First-principles data

Crystal & Space group & Case & experimental value & Functional & Remark & Result \\
\hline
Ag$_{3}$Fe$_{5}$NiPt & Pmm2, No. 25 & - & - & EAM (force field) & - & Θ$_{D}$ (elastic) 281.7 K \\
scheelite-type GeO$_{4}$U & - & neutral germanium on the uranium site ($\mathrm{Ge_{U}}$), cell size N$_{atoms}$ = 24 & - & MVS & - & net magnetic moment of the simulation cell (spin only) 4 Bohr magnetons; largest on-site spin moment 1.739 Bohr magnetons \\
HfS$_{8}$V$_{2}$Zr & C2/m, No. 12 & - & - & r²SCAN+D3(BJ) & - & lattice parameter a 12.02 angstrom; lattice constant b 6.944 angstrom; cell parameter along the c axis 5.726 angstrom; density ρ 4.363 g cm⁻³; nearest-neighbor distance averaged over all atoms 2.424 angstrom; lattice angle β of the conventional cell 90.02 degrees \\
Ti2Co3Ge & P63/mmc & - & a = 4.867, c = 7.59 Å (MgZn2 type, x-ray diffraction) & r2SCAN & - & lattice parameter a 4.819 angstrom; cell parameter along the c axis 7.433 angstrom; density ρ 7.668 g cm⁻³; nearest-neighbor distance averaged over all atoms 2.445 angstrom; shortest interatomic distance 2.319 angstrom \\
NiSe & P4$_{2}$/mnm, No. 136 & (110) slab, thickness t = 9.1 Å & - & PET-OMat-S (machine-learned potential) & - & surface energy γ 1.02 J m-2 \\
AlAs$_{2}$Ga$_{2}$P & Imm2, No. 44 & (010) slab, thickness t = 5.9 Å & - & HSE06 & - & conduction band minimum below the vacuum level 4.82 eV \\
Fe2GeSi & P4/mmm & (110) surface, 3.9 Å film & - & HSE06 & doubtful: it includes the strain energy of another functional's geometry & surface energy γ 0.30 J m-2 \\
Cu$_{3}$NiV$_{4}$ & Fmm2, No. 42 & - & - & N12 & - & density of electronic states g(E) within roughly 0.4 eV on either side of the Fermi level 1.021 states/eV per atom \\
Al$_{3}$Ga$_{4}$P$_{7}$ & Imm2, No. 44 & neutral phosphorus vacancy ($\mathrm{V_{P}}$) (site 1 of 4), 28-atom host supercell, chemical potentials taken from the elemental phases & - & PBEsol & - & ΔE$_{f}$ 3.67 eV \\
HMnCl3 & P-1, no. 2 & ultrathin sheet, 2 monolayers & - & LDA & not the ground state & calculated VBM–CBM gap 1.40 eV \\
Pt$_{3}$S$_{2}$Se$_{3}$Te & - & two-dimensional structure & - & r2SCAN & - & formation energy -0.42 eV per atom \\
GaIn$_{2}$P$_{2}$Sb & I-4m2, No. 119 & (100) slab, thickness t = 10.5 Å & - & HSE06 & - & IP 4.90 eV \\